DFT results

Calculations on LiSiS (space group P-3m1) with DFT (r2SCAN) yield a bulk modulus B0 of 52 GPa. Calculations on LiNa2K6Sb3Se6S6 (space group Fmm2) with r2SCAN+rVV10 yield a bulk modulus B0 of 22 GPa. Calculations on FeSi-type osmium monosilicide with DFT (r2SCAN) yield a bulk modulus B0 of 224 GPa. Calculations on Al10BeO16 (space group R3m) with DFT (r2SCAN) yield a bulk modulus B0 of 215 GPa.